DFT results

2H-stacked WS2 (P63/mmc) in which ruthenium substitutes for 4.17% of the tungsten atoms (impurity density 7.7×10²⁰ cm⁻³) (bulk layered crystal, periodic array of neutral dopants, at the undoped r2SCAN+rVV10 lattice, site symmetry mm2, no spin-orbit coupling) was studied in r2SCAN on r2SCAN+rVV10 geometries (remark: not checked against measurements; another form is close in energy, and other methods may prefer it; the valence band edge is ill-defined), where its calculated Ē_IB − E_VBM of the lowest in-gap impurity band equals 0.30 eV, its calculated EIB,bottom − EV for the lowest impurity band in the gap equals 0.22 eV, its calculated upper edge of the lowest in-gap impurity band above the VBM equals 0.36 eV, its fractional occupation of the lowest impurity band within the gap equals 100 %, its fraction on Ru of the lowest impurity band in the gap equals 22 % and its share on Ru's neighbours of the lowest impurity band in the gap equals 13 %. One impact of a neutral 25 eV Xe atom on rearranged form of amorphous SiO2 with F (incident along the normal, aimed at a point 0.1 Å from the highest Si atom, on a line that passes 0.89 Å from F 0.8 Å above the top and 0.10 Å from Si 0.4 Å below the top, slab at 0 K) was studied in RPBE on r2SCAN geometries (remark: not checked against measurements; one trajectory, not a mean; a learned potential made the glass), where its energy of the relaxed post-impact slab and all outgoing species at rest, relative to the initial slab plus the isolated projectile equals 4.97 eV. Within ωB97M-V//PBE0-D3(BJ), the gas-phase reaction GaCl3(py) → GaCl3 + pyridine (py: pyridine) (remark: this method missed its lab check) is found to have a G(products) − G(reactants) at 700 K and 1 bar of 29 kJ mol⁻¹. Within HSE06 ΔSCF on r2SCAN+rVV10 geometries, an Al atom (bonded to 3 I, and to 3 O of the surface) of intact adsorbed AlI3 on hydroxylated α-Al2O3(0001) surface with 15.3 bridging OH groups per nm² (coverage 0.73 per nm²) (remark: not checked against measurements) is found to have an Al 2p3/2 XPS peak shift in binding energy, referenced to Al with 3 bonded I neighbours in AlI3 vapour of -2.93 eV. A Zn atom (bonded to 4 O; 2.37 Å from the defect) at interstitial H (charge +1; as a hydroxyl; nearest metals Zn at 2.3 Å, Ga at 2.3 Å, Zn at 2.4 Å, Ga at 2.6 Å and Ga at 2.6 Å) in Ga-Zn-O in the amorphous phase (Ga:Zn at. ratio 1:1) was studied in LAK on r2SCAN geometries (remark: such values missed their lab check; a learned potential made the glass), where its electric quadrupole interaction constant C_Q(⁶⁷Zn) equals 27.7 MHz. A C atom (bonded to 3 H and N; one of 4 alike) of intact adsorbed W(NtBu)2(NMe2)2 on hydroxyl-covered monoclinic HfO2(-111) with OH densities of 2.3 nm⁻² (terminal) and 2.3 nm⁻² (bridging) (coverage 0.57 per nm²) was studied in HSE06 ΔSCF on r2SCAN+rVV10 geometries (remark: its lab check passed, but had no case like this; at best metastable, as a reacted form is lower), where its C 1s core-level binding energy (CLBE, from the surface's pre-adsorption vacuum level, aligned to one measured peak) equals 289.88 eV. Cd-site Ti (Ti(Cd)) in zincblende cadmium(II) telluride (F-43m) (net spin 1 μB at charge +1 and 2 μB at charge 0) was studied in HISS + one-dimensional multiphonon theory with HSE06 coupling (remark: other routes probably dominate; such values missed their lab check badly, and real capture can be far faster), where its direct nonradiative multiphonon hole capture cross section at room temperature, initial charge state 0 equals 5e-22 cm². An O atom (neighbours Ga at 1.92 Å (which has 4 O), Ga at 2.00 Å (4 O), Ga at 2.01 Å (5 O), Ga at 2.34 Å (5 O); 2.07 Å from the defect) at an O vacancy (charge +2; the missing O was bonded to 3 Ga; nearest metals Ga at 1.7 Å, Ga at 2.1 Å, Ga at 2.8 Å, Ga at 3.1 Å and Ga at 3.6 Å) in Ga2O3 (amorphous) (1 eV broadening, energy scale calibrated to ZnO's measured peak) was studied in r2SCAN with half a core hole (remark: not checked against measurements; a learned potential made the glass; includes a lasting rearrangement of the glass), where its absolute height of the 1st of 2 peaks in the oxygen K-edge absorption spectrum equals 1.28 Mb and its O K-edge XAS peak cross-section (peak 2 of 2) equals 1.02 Mb.